crystal & symmetry & case & method & remark & result \\
\hline
Hf3RhCoCuAl3 & P-6 & - & DFT-PBEsol & doubtful: the average over energy may be far from the value at the Fermi level itself, and can even change the other way & D(E) averaged from about 0.4 eV below to about 0.4 eV above EF 0.420 states/eV per atom \\
cubic Cs2KCrBr6 & Fm-3m & - & DFT-PBEsol & - & E_form -1.52 eV per atom \\
rhombohedral SnSi6C2Ge5 & R3m & - & DFT-r2SCAN & - & cell parameter a 3.764 Å; lattice parameter c 64.77 Å \\
(010) monoclinic BaSr5O6 surface & C2/m & slab thickness = 16.5 Å & DFT-HSE06 & - & mean nearest-neighbor separation 2.480 Å; film thickness (nucleus to nucleus) 14.62 Å; shortest nearest-neighbor distance 2.414 Å \\